Crystal; Space group; Method; E_f [eV atom⁻¹]
cubic Tm3Ru4Ge13; Pm-3n; r2SCAN; -0.41
hexagonal SmMn6Sn6; P6/mmm; r2SCAN; -0.20
orthorhombic ScCoSi; Pnma; r2SCAN; -0.79
orthorhombic Sc2ZnB2; Cmmm; r2SCAN; -0.61
MnFe2B4; Immm; r2SCAN; -0.27
rhombohedral Sr3Pb3SnS8; R-3m; r2SCAN+rVV10; -1.33
hexagonal LaCuAgZn3; P-6m2; r2SCAN; -0.29
trigonal CsGaZrBr6; P-31c; r2SCAN+rVV10; -1.45
trigonal CrMnFe; P-3m1; r2SCAN; 0.10
hexagonal Gd3MnGaS7; P6_3; r2SCAN; -1.84
orthorhombic ordered CoTeBr0.5Cl0.5; Pmm2; r2SCAN+rVV10; -0.37
monoclinic Sc5O5N; C2/m; r2SCAN; -3.30
Mg6Rh2Ag; P-3m1; r2SCAN; -0.30
Na2Cu2(P2O7)F2; C2/c; r2SCAN; -2.13
Ca2LaCu2GaO7; P1; r2SCAN; -2.35
hexagonal YPdGa; P-62m; r2SCAN; -0.92